First-principles data

amorphous InGaZnO4 of low density (4.75 g/cm³), O atom (bonded to 2 In and 1 Zn at 2.06 to 2.09 Å), defect-free, quenched sample 4; r2SCAN with semicore states (remark: such values missed their lab check; a learned potential made the glass); C_Q (e²qQ/h) of ¹⁷O 6.37 MHz